DFT results

compound, space group, functional, theoretical band gap [eV]
monoclinic ordered In0.2Ga0.2Al0.6Sb, #8, DFT-PBEsol, 0.64
tetragonal Zr3Sb4, #139, DFT-PBEsol, 0.00